DFT results

Crystal  Symmetry  System  Theory  Remark  Ionization potential [eV]
SnBiSbTe4  R3m  sheet, 1 layer  PBE+rVV10L  doubtful  4.99